Computed values

a Si dangling bond (backed by two Si and one O) near the interface of SiO2 on Si(001) (model 3), 0.7 Å into the Si from interface 2, total charge -1, reaction: Si-H → H in one of that atom's back bonds
functional: HSE
remark: one path at one site in one model; a carrier stays in the bands, so the reacting atoms have another charge; this method missed its lab check
forward barrier: 1.96 eV
reverse barrier: 0.07 eV
reaction energy (final less initial state): 1.89 eV

Ge dangling-bond defect (three Si nearest neighbors) near the interface of SiO₂ with (001)-oriented relaxed Si₀.₇₅Ge₀.₂₅, 0.5 Å into the Si0.75Ge0.25 from interface 2, total charge 0, reaction: Ge• + HCl → Ge-Cl + H
functional: r²SCAN
remark: one path at one site in one model; the released atom ends up bonded, not free; not checked against measurements
forward barrier: 0.82 eV
reverse barrier: 0.74 eV
reaction energy (final less initial state): 0.08 eV

an O vacancy near the interface of HfO2/SiO2 on Si(001) (model 2), 2.6 Å into the amorphous SiO2 from interface 1, the upper (001) face of Si against SiO2, total charge 0, reaction: Si-Si + H2O → Si-OH + H-Si
functional: HISS
remark: one path at one site in one model; may include a change elsewhere in the stack; not checked against measurements
forward barrier: 0.96 eV
reverse barrier: 3.66 eV
reaction energy (final less initial state): -2.70 eV

Si DB backed by three O atoms near the Si₀.₅Ge₀.₅(001)/SiO₂ interface, Si₀.₅Ge₀.₅ strained to Si, 3.6 Å into the amorphous SiO2 from interface 2, total charge 0, reaction: Si-H + HCl → Si-Cl + H2
functional: HSE
remark: one path at one site in one model; not checked against measurements
forward barrier: 1.66 eV

an N vacancy near the interface of SiO2 on the polar faces of Al0.25Ga0.75N, 5.9 Å into the Al0.25Ga0.75N from interface 2, the N face, (000-1), of Al0.25Ga0.75N against SiO2, total charge +2, reaction: H in the N vacancy → the vacancy + H on a nearby anion
functional: HISS
remark: one path at one site in one model; not checked against measurements
forward barrier: 2.66 eV

near-interface indium dangling bond (backed by two phosphorus atoms and one oxygen atom) in a stack of Al₂O₃ on indium-terminated InP(001), 0.4 Å into the InP from interface 2, the lower cation-terminated (001) face of InP against Al2O3, total charge 0, reaction: In• + HCl → In-Cl + H
functional: HISS
remark: one path at one site in one model; the dangling bond's spin starts on another atom; the released atom ends up bonded, not free; may include a change elsewhere in the stack; not checked against measurements
forward barrier: 0.26 eV
reverse barrier: 1.73 eV
reaction energy (final less initial state): -1.47 eV

O vacancy in the near-interface region of SiO₂ on polar-face 4H-SiC, 5.6 Å into the amorphous SiO2 from interface 2, the C face, (000-1), of 4H-SiC against SiO2, total charge 0, reaction: Si-Si + a free H atom → Si• + H-Si, or a bridge of H
functional: r²SCAN+rVV10
remark: one path at one site in one model; not checked against measurements
forward barrier: 0.11 eV
reverse barrier: 1.19 eV
reaction energy (final less initial state): -1.07 eV

regular oxygen atom near the interface of HfO₂ on silicon(001), 0.0 Å into the Si from interface 1, the upper (001) face of Si against HfO2, total charge +1, reaction: H in a bond of the channel → H on the interface's O
functional: HSE
remark: one path at one site in one model; an end point may not be fully relaxed; the path dips below its start; not checked against measurements
forward barrier: 1.71 eV

near-interface Ga dangling bond with three N back-bonds at SiO₂ on both polar faces of GaN, 0.7 Å into the GaN from interface 1, the Ga face, (0001), of GaN against SiO2, total charge 0, reaction: among the atoms of Ga-F + H2O, a step that breaks Ga-O, Ga-F and O-H and forms Ga-O, Ga-O and F-H
functional: HSE
remark: one path at one site in one model; a more direct path may be much lower; an end point may not be fully relaxed; may include a change elsewhere in the stack; not checked against measurements
forward barrier: 1.47 eV
reverse barrier: 0.08 eV